{"compound": "Ti3MoCo2", "space_group": "Fmm2", "method": "MS1", "remark": "doubtful: it includes the strain energy of another functional's geometry", "formation energy from the elements [eV atom⁻¹]": -0.23}
{"compound": "SnSiGe2", "space_group": "R3m", "system": "-3% isotropic strain within the (0001) plane", "method": "rev-vdW-DF2", "volume per atom [Å³ per atom]": 24.5}